## Cl-covered ZrN(100) at a coverage of 7.2 Cl atoms/nm², starting from the clean surface, reaction Cl(g) → Cl(surface), 0.84 nm² surface cell
RPBE//r²SCAN+rVV10 results
remark: not checked against measurements
mean reaction energy (from zero up to this coverage): -3.65 eV

## Pd(111) + 7.6 Br/nm² (adsorbed on the bare surface), reaction 1/2 Br2(g) → Br(surface), 0.79 nm² surface cell
r²SCAN+rVV10 results
remark: this method missed its lab check; a rebuilt layer, which a real surface needn't reach; its electronic state is in doubt; r2SCAN+rVV10's magnetism here may be an artefact
mean reaction energy (from zero up to this coverage): -1.58 eV
mean reaction energy (from 5.1 per nm² up to this coverage): -0.58 eV

## initially bare InP(110), after adsorbing 5.4 Br per nm², reaction HBr(g) → Br(surface) + 1/2 H2(g), 1.47 nm² cell
RPBE//r²SCAN+rVV10 results
remark: r2SCAN+rVV10 missed its lab check on metals; a rebuilt layer, which a real surface needn't reach
mean reaction energy (from zero up to this coverage): -0.76 eV

## bare buckled-dimer Si(100), p(2×2) cell, following nitrogen adsorption to 13.5 × 10¹⁴ cm⁻², reaction N(g) → N(surface), 1.18 nm² surface cell
RPBE//r²SCAN+rVV10 results
remark: r2SCAN+rVV10 missed its lab check on metals; a rebuilt layer, which a real surface needn't reach
mean reaction energy (from zero up to this coverage): -6.12 eV

## rearranged form of hydroxylated hexagonal La2O3(0001), with OH, after adsorbing 6.7 HCl per nm², reaction HCl(g) → HCl(surface, split or whole), 1.20 nm² cell
r²SCAN+rVV10 results
remark: not checked against measurements; a rebuilt layer, which a real surface needn't reach
mean reaction energy (from 5.0 per nm² up to this coverage): -1.72 eV

## Ir(111), with a quarter layer of O in fcc hollows (2×2), after adsorbing 15.7 F per nm², reaction F(g) → F(surface), 1.02 nm² cell
rev-vdW-DF2//r²SCAN+rVV10 results
remark: r2SCAN+rVV10 missed its lab check; a rebuilt layer, which a real surface needn't reach
mean reaction energy (from zero up to this coverage): -3.19 eV

## rearranged form of bare monoclinic ZrO2(001), after replacing 5.6 O per nm² by 2 F each, reaction O(surface) + F2(g) → 2 F(surface) + 1/2 O2(g), 1.07 nm² cell
rev-vdW-DF2//r²SCAN+rVV10 results
remark: not checked against measurements
mean reaction energy (from zero up to this coverage): -5.14 eV

## initially bare Au(100), after adsorbing 5.9 Cl per nm², reaction HCl(g) → Cl(surface) + 1/2 H2(g), 1.34 nm² cell
RPBE//r²SCAN+rVV10 results
remark: r2SCAN+rVV10 missed its lab check
mean reaction energy (from zero up to this coverage): 0.14 eV

## Cl-covered CoSi2(111), Si-Co-Si trilayer terminated (0.9 Cl per nm², starting from the bare surface), reaction Cl(g) → Cl(surface), 1.10 nm² surface cell
r²SCAN+rVV10 results
remark: not checked against measurements
mean reaction energy (from zero up to this coverage): -3.45 eV

## initially bare rutile TiO2(110), after replacing 7.8 O per nm² by S, reaction O(surface) + 1/2 S2(g) → S(surface) + 1/2 O2(g), 1.15 nm² surface cell
rev-vdW-DF2//r²SCAN+rVV10 results
remark: not checked against measurements; sensitive to the slab's thickness
mean reaction energy (from zero up to this coverage): 2.27 eV

## GaN(10-10) terminated by one NH2 per top Ga and one H per top N, after NH2→Br substitution of 4.1 per nm², reaction NH2(surface) + 1/2 Br2(g) → Br(surface) + 1/2 N2(g) + H2(g), 0.99 nm² surface cell
HSE06//r²SCAN+rVV10 results
remark: not checked against measurements
mean reaction energy (from zero up to this coverage): -0.48 eV

## initially bare α-quartz SiO2(0001), closed by siloxane bridges, after adsorbing 2.8 HBr per nm², reaction HBr(g) → HBr(surface, split or whole), 1.44 nm² cell
RPBE//r²SCAN+rVV10 results
remark: not checked against measurements; a rebuilt layer, which a real surface needn't reach
mean reaction energy (from zero up to this coverage): -0.48 eV
mean reaction energy (from 1.4 per nm² up to this coverage): -0.38 eV

## initially bare Ru(10-10), after adsorbing 26.2 F per nm², reaction F(g) → F(surface), 0.92 nm² cell
RPBE//r²SCAN+rVV10 results
remark: r2SCAN+rVV10 missed its lab check; a rebuilt layer, which a real surface needn't reach; its electronic state is in doubt; r2SCAN+rVV10's magnetism here may be an artefact
mean reaction energy (from zero up to this coverage): -3.11 eV

## surface obtained from bare amorphous Al2O3 by removing 9.9 O per nm² and filling the vacated sites with S, reaction O(surface) + H2S(g) → S(surface) + H2O(g), 1.11 nm² surface cell
RPBE//r²SCAN+rVV10 results
remark: not checked against measurements; a rebuilt layer, which a real surface needn't reach; one patch of a glass that a learned potential made; the slab may be too thin
mean reaction energy (from zero up to this coverage): 0.58 eV
mean reaction energy (from 7.2 per nm² up to this coverage): 0.60 eV

## H-covered GaAs(110) at a coverage of 3.0 H atoms/nm², starting from the clean surface, reaction 1/2 H2(g) → H(surface), 1.35 nm² surface cell
rev-vdW-DF2//r²SCAN+rVV10 results
remark: r2SCAN+rVV10 missed its lab check on metals
mean reaction energy (from zero up to this coverage): -0.03 eV
mean reaction energy (from 1.5 per nm² up to this coverage): -0.06 eV

## Rh(100) + 7.0 I/nm² (adsorbed on the bare surface), reaction I(g) → I(surface), 1.15 nm² surface cell
rev-vdW-DF2//r²SCAN+rVV10 results
remark: r2SCAN+rVV10 missed its lab check; r2SCAN+rVV10's magnetism here may be an artefact
mean reaction energy (from zero up to this coverage): -3.20 eV

## 4H polytype SiC(11-20), adsorbed O coverage 7.5 nm⁻² on the initially clean surface, reaction H2O(g) → O(surface) + H2(g), 1.07 nm² surface cell
HSE06//r²SCAN+rVV10 results
remark: r2SCAN+rVV10 missed its lab check on metals; a rebuilt layer, which a real surface needn't reach
mean reaction energy (from zero up to this coverage): -1.65 eV

## Ge(110), with one H on each top Ge atom, after replacing 8.8 H per nm² by Cl, reaction H(surface) + 1/2 Cl2(g) → Cl(surface) + 1/2 H2(g), 1.36 nm² cell
HSE06//r²SCAN+rVV10 results
remark: r2SCAN+rVV10 missed its lab check on metals
mean reaction energy (from zero up to this coverage): -1.21 eV

## SrO-terminated tetragonal SrTiO3(001), initially bare, with 9.9 O per nm² each replaced by 2 F, reaction O(surface) + F2(g) → 2 F(surface) + 1/2 O2(g), 1.21 nm² surface cell
rev-vdW-DF2//r²SCAN+rVV10 results
remark: not checked against measurements; a rebuilt layer, which a real surface needn't reach
mean reaction energy (from zero up to this coverage): -5.17 eV

## Nb(110) + 4.3 Br/nm² (adsorbed on the bare surface), reaction Br(g) → Br(surface), 0.92 nm² surface cell
RPBE//r²SCAN+rVV10 results
remark: r2SCAN+rVV10 missed its lab check
mean reaction energy (from zero up to this coverage): -3.79 eV

## diamond(111), with one H on each top C atom, after adsorbing 1.1 O per nm², reaction 1/2 O2(g) → O(surface), 0.88 nm² surface cell
rev-vdW-DF2//r²SCAN+rVV10 results
remark: r2SCAN+rVV10 missed its lab check on metals
mean reaction energy (from zero up to this coverage): -1.62 eV

## hydroxylated (111) surface of MgO bearing 13.1 bridging OH groups per nm², following replacement of 3.3 of these groups per nm² with fluorine, reaction OH(surface) + 1/2 F2(g) → F(surface) + 1/2 O2(g) + 1/2 H2(g), 0.92 nm² surface cell
HSE06//r²SCAN+rVV10 results
remark: not checked against measurements
mean reaction energy (from zero up to this coverage): -1.23 eV

## initially bare α-MoO3(010), after replacing 1.5 O per nm² by S, reaction O(surface) + 1/2 S2(g) → S(surface) + 1/2 O2(g), 1.29 nm² cell
r²SCAN+rVV10 results
remark: not checked against measurements; the slab may be too thin
mean reaction energy (from zero up to this coverage): 1.54 eV

## initially bare β-Si3N4(10-10), after adsorbing 3.0 H per nm², reaction H(g) → H(surface), 1.32 nm² cell
rev-vdW-DF2//r²SCAN+rVV10 results
remark: not checked against measurements; a rebuilt layer, which a real surface needn't reach
mean reaction energy (from zero up to this coverage): -3.99 eV

## rearranged form of bare C54-TiSi2(001), after adsorbing 30.6 F per nm², reaction HF(g) → F(surface) + 1/2 H2(g), 1.57 nm² cell
RPBE//r²SCAN+rVV10 results
remark: not checked against measurements; a rebuilt layer, which a real surface needn't reach
mean reaction energy (from zero up to this coverage): -0.98 eV

## W(110) + 10.6 I/nm² (adsorbed on the bare surface), reaction I(g) → I(surface), 0.85 nm² surface cell
rev-vdW-DF2//r²SCAN+rVV10 results
remark: r2SCAN+rVV10 missed its lab check; a rebuilt layer, which a real surface needn't reach
mean reaction energy (from zero up to this coverage): -2.46 eV

## initially clean monoclinic HfO2(-111) with 6.9 HBr per nm² adsorbed, reaction HBr(g) → HBr(surface, split or whole), 1.31 nm² surface cell
RPBE//r²SCAN+rVV10 results
remark: not checked against measurements; a rebuilt layer, which a real surface needn't reach
mean reaction energy (from 5.3 per nm² up to this coverage): 0.19 eV

## pristine monoclinic WO3(001) slab after swapping 2.8 O atoms per nm² for 2 Cl atoms each, reaction O(surface) + 2 HCl(g) → 2 Cl(surface) + H2O(g), 1.08 nm² surface cell
rev-vdW-DF2//r²SCAN+rVV10 results
remark: not checked against measurements
mean reaction energy (from zero up to this coverage): -0.50 eV
mean reaction energy (from 1.8 per nm² up to this coverage): -0.52 eV

## initially bare Si0.5Ge0.5(100), with buckled dimers (p(2×2)), after adsorbing 1.6 H per nm², reaction H(g) → H(surface), 1.23 nm² cell
HSE06//r²SCAN+rVV10 results
remark: r2SCAN+rVV10 missed its lab check on metals; one random arrangement of the alloy
mean reaction energy (from zero up to this coverage): -3.06 eV

## HF-adsorbed hydroxylated β-Ga2O3(010) (5.8 HF/nm² on a surface with 5.8 terminal and 5.8 bridging OH/nm²), reaction HF(g) → HF(surface, split or whole), 1.37 nm² surface cell
r²SCAN+rVV10 results
remark: not checked against measurements; the starting surface has a lower form
mean reaction energy (from zero up to this coverage): -1.31 eV
mean reaction energy (from 4.4 per nm² up to this coverage): -1.13 eV

## single-layer MoS2 after substitution of 1.4 S/nm² by F, reaction S(surface) + 1/2 F2(g) → F(surface) + 1/2 S2(g), 1.40 nm² surface cell
r²SCAN+rVV10 results
remark: not checked against measurements
mean reaction energy (from zero up to this coverage): -0.01 eV

## Ag(111) + 10.4 Br/nm² (adsorbed on the bare surface), reaction Br(g) → Br(surface), 0.86 nm² surface cell
r²SCAN+rVV10 results
remark: this method missed its lab check; a rebuilt layer, which a real surface needn't reach
mean reaction energy (from zero up to this coverage): -2.61 eV